1. Pb2CdSe2Te in P-3m1: PET-MAD-S 1.6 (machine-learned potential) formation energy -0.60 eV per atom